Pd5AuIn3 [P63/mcm] by DFT (LDA) → electronic density of states near the Fermi level (within about 0.4 eV) 0.356 states/eV per atom
monoclinic Sc$_3$Zn$_9$Al$_2$ intermetallic [C2/m, No. 12], niobium on the scandium site (12-fold site), 1-in-6 replacement by DFT-HSE06 → electronic density of states near the Fermi level (within about 0.4 eV) 0.360 states/eV per atom
Sr2CaPt7Al2 [C2/m], Zn substituting for Al, 1 in 6 by DFT-PBEsol → electronic density of states near the Fermi level (within about 0.4 eV) 0.421 states/eV per atom
monoclinic La$_4$GeAsS$_2$ [P2/m, No. 10] by HISS → electronic density of states near the Fermi level (within about 0.4 eV) 0.213 states/eV per atom
monoclinic hafnium copper silicide (Hf$_3$Cu$_4$Si$_4$) [C2/m, No. 12], indium on the silicon site (3-fold site), 1-in-12 replacement by r2SCAN+D3(BJ)+SOC → electronic density of states near the Fermi level (within about 0.4 eV) 0.363 states/eV per atom
cubic Sb$_5$Se$_8$ [F-43m, No. 216] by HSEsol → electronic density of states near the Fermi level (within about 0.4 eV) 0.192 states/eV per atom
cubic Mg$_2$LaAg intermetallic [F-43m, No. 216], zinc on the magnesium site (next to 4 Ag and 4 Mg), 1-in-16 replacement by DFT-PBEsol → electronic density of states near the Fermi level (within about 0.4 eV) 0.561 states/eV per atom
hexagonal MnAl$_5$ intermetallic [P6$_3$22, No. 182], neutral aluminum vacancy (site 1 of 3), supercell size: 36 atoms by DFT-PBEsol → electronic density of states near the Fermi level (within about 0.4 eV) 0.347 states/eV per atom, total spin moment per cell 0.011 Bohr magnetons, maximum atom-resolved spin moment 0.105 Bohr magnetons
orthorhombic ordered In$_{0.4}$Ga$_{0.6}$Sb [F222, No. 22], selenium on the antimony site (next to 4 In and 2 Sb), 1-in-15 replacement by DFT (LDA) → electronic density of states near the Fermi level (within about 0.4 eV) 0.408 states/eV per atom
tetragonal strontium nickel aluminum germanide (Sr$_2$Ni$_4$AlGe$_3$) [P-4m2, No. 115], neutral aluminum-on-nickel antisite defect (site 2 of 3), supercell size: 30 atoms by mBEEF → electronic density of states near the Fermi level (within about 0.4 eV) 0.596 states/eV per atom
cubic calcium indium oxide (Ca$_6$InO$_8$) [Fm-3m, No. 225], neutral oxygen vacancy (5-fold site), supercell size: 30 atoms by DFT-r2SCAN → electronic density of states near the Fermi level (within about 0.4 eV) 0.000 states/eV per atom
cubic HfRuRhIn intermetallic [F-43m, No. 216], gallium on the indium site, 1-in-8 replacement by DFT-HSE06 → electronic density of states near the Fermi level (within about 0.4 eV) 0.110 states/eV per atom
tetragonal Ti$_4$Zn intermetallic [I4/mmm, No. 139] by HSE12s → electronic density of states near the Fermi level (within about 0.4 eV) 0.829 states/eV per atom
hexagonal barium gallium silicide (Ba$_2$Ga$_3$Si) [P-6m2, No. 187], neutral barium interstitial, supercell size: 24 atoms by DFT-r2SCAN → electronic density of states near the Fermi level (within about 0.4 eV) 0.427 states/eV per atom
rhombohedral Nb$_2$Fe$_3$Co intermetallic [R-3m, No. 166], ruthenium on the iron site, 1-in-12 replacement by HISS (remark: doubtful: the cell isn't fully relaxed) → electronic density of states near the Fermi level (within about 0.4 eV) 0.488 states/eV per atom, DOS spin polarization near E$_F$ 36.33 %, total spin moment per cell 40.94 Bohr magnetons, maximum atom-resolved spin moment 3.407 Bohr magnetons
tetragonal Mg$_7$ScRh$_2$Ag$_6$ intermetallic [I4mm, No. 107] by DFT-HSE06 → electronic density of states near the Fermi level (within about 0.4 eV) 0.280 states/eV per atom, enthalpy of mixing ΔH$_{mix}$ from the P4/mmm end members Sc$_4$RhAg$_3$ and Mg$_4$RhAg$_3$ -29.58 meV per atom